| formula | system | method | remark | result |
|---|---|---|---|---|
| splitting of surface-bound Mo(NH2)(CO)2 into surface-bound Mo(NH)(CO)2 and one hydrogen adatom on the (001) face of beta-Mo2N terminated by molybdenum and nitrogen | - | RPBE//rev-vdW-DF2 | this method puts whole depositions too far uphill; the surface itself rearranges | ΔEr (each adsorbed species calculated separately) 0.70 eV |
| perovskite-type SrTiO3 in which calcium replaces 4 of the strontium atoms in 8 formula units | one quasi-random cell, (001) film at 0% biaxial strain, space group Pm, pseudocubic axes a ≤ b | DFT (LDA) | not checked against measurements; the perovskite cell's tilts and polarity may come from its cation order; for one orientation of the dopants; the cell is polar, so this may be a frozen ferroelectric's response; omits the quantum motion that keeps real SrTiO3 non-polar; includes local shifts around the defects | formal-charge ionic polarization 23.6 μC cm⁻² |
| Cl_i defect in amorphous In-Zn oxide, cation ratio In:Zn = 5:1 | at a site where it rests at charge -1 as a chloride ion, with Cl bonded to In at 2.57 Å, In at 2.68 Å, In at 2.95 Å, Fermi level at the conduction band minimum, against ½Cl2 | DD-PBE0 | a learned potential made the glass; not checked against measurements; one site in one model | defect formation energy, q = -1 -0.11 eV |
| clean TiN(100) surface | bis(ethylcyclopentadienyl)ruthenium adsorbed on a full inhibitor layer of pyrrole (bound by pyrrole → C4H4N* + ½ H2; 3.9 per nm²), less one molecule per cell,, 1.78 nm² cell | transition-state theory on r2SCAN+rVV10 | not checked against measurements; the adsorbed precursor has a lower state, perhaps behind a barrier; the inhibitors move aside, over an unknown barrier; with estimated vibrations | molecular desorption activation energy from the local Arrhenius slope at 250 °C 1.02 eV; log10 of the frequency factor for molecular desorption in s⁻¹ at 250 °C 18.2; lg(k_des/s⁻¹), molecular desorption, T = 150 °C 6.1; lg(k_des/s⁻¹), molecular desorption, T = 250 °C 8.4; lg(k_des/s⁻¹), molecular desorption, T = 350 °C 10.0 |
| interstitial F in amorphous In-Ga-Zn oxide (In:Ga:Zn = 1:3:6) | at a site where it rests at charge -1 as a fluoride ion, with F bonded to Zn at 2.06 Å, Zn at 2.10 Å, Zn at 2.23 Å, Fermi level at the conduction band minimum, against ½F2 | DFT-HSE06 | a learned potential made the glass; not checked against measurements; one site in one model | defect formation energy, q = -1 -3.62 eV |
| adsorbate-free Ir (111) facet | Cl atom (in BCl2; bonded to B, and to Ir of the surface) of the adsorbed product of the step BCl3 → BCl2* + Cl*, coverage 0.98 per nm² | RPBE ΔSCF on r2SCAN+rVV10 geometries | not checked against measurements; the product may have lower forms | Cl 2p3/2 BE shift (after adding the work function of the surface without adsorbates, reference: Cl attached to B in BCl3 vapor) -2.76 eV |
| reaction Al(N(CH3)2)(iPr-amd)* → Al(N(CH3)2)* + iPr-amd* on Al/Ni-terminated NiAl(110) | iPr-amd: N,N'-diisopropylacetamidinate | r2SCAN+rVV10//rev-vdW-DF2 | the same calculation in rev-vdW-DF2 missed its lab check; the saddle has no imaginary mode on a rigid slab; DFT didn't follow the whole path | activation energy from the adsorbed reactant 1.53 eV |
| O-site Cl in amorphous Ga-Zn mixed oxide ([Ga]:[Zn] = 1:5) | at an O site originally bonded to Zn at 1.90 Å, Zn at 1.95 Å, Zn at 1.99 Å, Zn at 2.06 Å, Fermi level at the conduction band minimum, against ½Cl2 and ½O2 | DFT-r2SCAN | a learned potential made the glass; not checked against measurements; one site in one model | defect formation energy, q = +1 1.35 eV |
| the gas-phase dissociative electron attachment e⁻ + AsPhCl2 → AsCl2⁻ + Ph | - | r2SCAN-D4//ωB97X-D3(BJ) | not checked against measurements; a ground state's spin is unsure | 0 K thermochemical threshold energy 1.24 eV |
| amorphous InGaZnO4 of low density (5.24 g/cm³) | In atom (bonded to 4 O; 3.17 Å from the defect) at an O vacancy holding one H (charge -1; as H on metal; the missing O was bonded to 1 In, 2 Ga and 1 Zn; nearest metals Zn at 1.6 Å, In at 2.0 Å, Ga at 2.3 Å, In at 3.2 Å and Ga at 3.4 Å) | HSE06 on r2SCAN geometries | such values missed their lab check, which had only other elements; a learned potential made the glass; it may ionize in a larger cell; metals trap two of the electrons, and in HSE06 such forms are almost never as stable as charge +1 | ¹¹⁵In NMR quadrupolar coupling parameter C_Q 259 MHz |
| gas-phase reaction MoO2Br2 + Si(OH)(CH3)(OSiH3)2 → MoO(OSi(CH3)(OSiH3)2)(OH)Br2 | second reactant: a molecular model of a silanol beside a methyl; surface modeled: a low-k organosilicate | PBE0-D3(BJ)//ωB97X-D3(BJ) | not checked against measurements | enthalpy of activation at 298 K (singlet pathway, from separated reactants) 49.9 kJ mol⁻¹ |
| a free-standing (-111) film of 8 cation layers cut from monoclinic (P21/c) HfO2 | in-plane lattice relaxed, with areas as cut, bare | PBEsol on r2SCAN+rVV10 geometries | not checked against measurements | E_surf (mean of both faces) 1.2 J m-2; energy with respect to the bulk monoclinic (P21/c) phase 196.3 meV per cation; size of the vacuum-level shift from one face to the other 0.00 eV |